Computed values

PET-OMAD-S (machine-learned potential) run on Sc4Zr5 (I4/mmm) finished: atomic volume = 22.7 A^3/atom
DFT-r2SCAN run on Ba2PdPtS12 (#2) finished: atomic volume = 30.0 A^3/atom
HSE03 run on InBPSb (#156) finished: atomic volume = 21.7 A^3/atom
DFT-r2SCAN run on AgSbTe (#12) finished: atomic volume = 29.1 A^3/atom
DFT-r2SCAN run on CeRuSn (#12) finished: atomic volume = 22.9 A^3/atom
DFT-HSE06 run on PbCd3S4 (Cm) finished: atomic volume = 26.5 A^3/atom
DFT-r2SCAN run on In2GaAl2N5 (#22) finished: atomic volume = 12.5 A^3/atom
DFT-PBEsol run on Y2Pt6Al (C2/m) finished: atomic volume = 17.6 A^3/atom